Calculated properties

| Compound | System | Theory | Remark | ¹⁷O quadrupole coupling constant (C_Q) [MHz] | η (EFG) |
|---|---|---|---|---|---|
| amorphous InGaZnO4 (cooled at 270 K/ps) | O atom (bonded to 1 In and 2 Ga; 2.71 Å from the defect) at an O vacancy holding one H (charge +1; as H on metal; the missing O was bonded to 1 In, 1 Ga and 2 Zn; nearest metals Zn at 1.6 Å, In at 2.2 Å, Zn at 2.6 Å, Ga at 3.1 Å and In at 3.4 Å) | DFT-r2SCAN | such values missed their lab check; a learned potential made the glass; includes a lasting rearrangement of the glass | 5.10 | 0.89 |